Q: What does DFT (LDA) give for Y4In2O in I4/mmm?
A: The calculated electronic band gap is 0.00 eV.

Q: What does rVV10 give for Ge3Bi2SeTe5 in R3m?
A: The elastic constant C33 is 39.43 GPa, the elastic constant C44 is 23.94 GPa and the polycrystalline Poisson's ratio ν (Hill average) is 0.264.

Task: estimate the SCAN+rVV10 result for YCo2Ag in P4/mmm (remark: doubtful: it relaxed to a cell whose proportions differ from the given one's by over 8%).
Answer: magnetic moment per atom 0.65 μB per atom

Q: What does vdW-DF-C09 give for L10 IrMn (uniaxial [001] strain of +2.25%, laterally clamped)?
A: The magnetic moment per atom is 0.00 μB per atom.

Task: estimate the TASK result for ZnAl2SeTe3 in P1.
Answer: calculated electronic band gap 2.89 eV

Q: What does r2SCAN+rVV10 give for GeIn4STe6 in P-3m1?
A: The density is 6.258 g cm⁻³, the average nearest-neighbor distance is 2.879 Å, the unit cell dimension a is 4.181 Å, the c lattice constant is 23.31 Å and the ⟨d_NN⟩ (In site, 6-fold coordination) is 2.948 Å.

Q: What does PET-MAD-S 1.6 (machine-learned potential) give for Sr2Ga3Al in Cm?
A: The enthalpy of formation is -0.51 eV per atom.

Q: What does optB88-vdW give for litharge (lead(II) oxide) ((110) biaxial strain, ε = +1.5%) (remark: without LO-TO splitting)?
A: The top zone-centre optical mode is 395 1/cm.

Task: estimate the BLYP result for Ca2AgAl7 in P4mm.
Answer: volume 22.1 A^3/atom

Task: estimate the mBEEF result for ZrPt2Ga in P63/mmc.
Answer: DOS near E_F (about ±0.2 eV) 0.448 states/eV per atom

Q: What does r2SCANh give for Zn5SSe4 in R3m?
A: The volume is 22.1 A^3/atom.

Task: estimate the DFT-PBEsol result for Heusler TaNi2Ga (in the unit cell of HfNi2Ga) (remark: without LO-TO splitting).
Answer: top zone-centre optical mode 179 1/cm